First-principles data

compound  space group  method  mean interband ε″ (800–2500 nm)
Ga4Ge2Sr3  C2/m, monoclinic  r2SCAN meta-GGA  12
Bi3LaPd12  P4/mmm, tetragonal  r2SCAN meta-GGA  40
Y4AuPSe2  P2/m  r2SCAN meta-GGA  22
PSbSc4Te2  P2/m, monoclinic  r2SCAN meta-GGA  7.6